Simulation summary

Formula & Space group & Functional & Result \\
\hline
CaNi12B6 & R-3m & DFT (r2SCAN) & resistivity–mean free path product along the worst axis 14.6 ×10⁻¹⁶ Ω m² \\
Ni$_9$Sb$_2$As & #123 & DFT (r2SCAN) & resistivity–mean free path product along the worst axis 14.1 ×10⁻¹⁶ Ω m²; current spin polarisation P 26 % \\
Sr$_3$PdAg$_2$ & #62 & DFT (r2SCAN) & resistivity–mean free path product along the worst axis 43.5 ×10⁻¹⁶ Ω m² \\
YZr$_2$In & #123 & DFT (r2SCAN) & resistivity–mean free path product along the worst axis 21.0 ×10⁻¹⁶ Ω m² \\
ZnRhTeO$_6$ & #163 & DFT (r2SCAN) & resistivity–mean free path product along the worst axis 54.8 ×10⁻¹⁶ Ω m²; current spin polarisation P -100 % \\
Ta$_4$NbMn & #123 & DFT (r2SCAN) & resistivity–mean free path product along the worst axis 19.7 ×10⁻¹⁶ Ω m² \\
Co$_3$Ga & #71 & DFT (r2SCAN) & resistivity–mean free path product along the worst axis 10.4 ×10⁻¹⁶ Ω m²; current spin polarisation P 65 % \\
Ba$_2$Pd$_3$Zn & #25 & DFT (r2SCAN) & resistivity–mean free path product along the worst axis 45.8 ×10⁻¹⁶ Ω m² \\
Sr$_2$Pt$_3$Al$_5$ & #36 & DFT (r2SCAN) & resistivity–mean free path product along the worst axis 48.1 ×10⁻¹⁶ Ω m² \\
CaPd$_2$O$_4$ & #88 & DFT (r2SCAN) & resistivity–mean free path product along the worst axis 32.5 ×10⁻¹⁶ Ω m²; current spin polarisation P -15 % \\
Nb$_5$GaB$_2$ & #140 & DFT (r2SCAN) & resistivity–mean free path product along the worst axis 26.6 ×10⁻¹⁶ Ω m² \\
Ti$_6$NbPd$_5$ & #71 & DFT (r2SCAN) & resistivity–mean free path product along the worst axis 19.2 ×10⁻¹⁶ Ω m² \\
SrScIn$_2$ & #123 & DFT (r2SCAN) & resistivity–mean free path product along the worst axis 21.5 ×10⁻¹⁶ Ω m² \\
Sr$_2$Rh$_4$GeAs$_3$ & #115 & DFT (r2SCAN) & resistivity–mean free path product along the worst axis 49.9 ×10⁻¹⁶ Ω m² \\
YNi$_4$As$_2$ & #136 & DFT (r2SCAN) & resistivity–mean free path product along the worst axis 22.1 ×10⁻¹⁶ Ω m² \\
Y$_2$Pt$_5$Cu$_5$ & #47 & DFT (r2SCAN) & resistivity–mean free path product along the worst axis 20.7 ×10⁻¹⁶ Ω m² \\